Calculated properties

compound, system, method, "distance from the Sr atom to its nearest neighbour, F (charge 0) [Å]", displacement of the Sr atom from the lattice site (charge 0) [Å]
rutile magnesium fluoride, Sr_Mg defect, DFT (r2SCAN), 2.27, 0.02